Calculated properties

With HISS + transition-state theory with a kT/h prefactor, we obtain for V_O near the a-Al$_{2}$O$_{3}$/a-In$_{3}$GaZn$_{2}$O$_{8}$ interface (2.1 Å into the amorphous Al2O3 from interface 2, total charge +1, reaction: H in the O vacancy → the vacancy + H on a nearby anion) (remark: one path at one site in one model; not checked against measurements) a log10 of the ZPE-corrected forward rate constant in s⁻¹ at 125 °C of -26.6 and a log10 of the ZPE-corrected forward rate constant in s⁻¹ at 400 °C of -10.3.
With optB88-vdW//r²SCAN+rVV10, we obtain for NH3 adsorbed on a full inhibitor layer of aniline (bound by aniline → C6H6N* + ½ H2; 1.9 per nm²) on bare Ru(0001) (1.57 nm² cell) (remark: r2SCAN+rVV10 missed its lab check on layers' densities and losses) an E$_{ads}$ of the molecule (negative = bound) of -0.85 eV.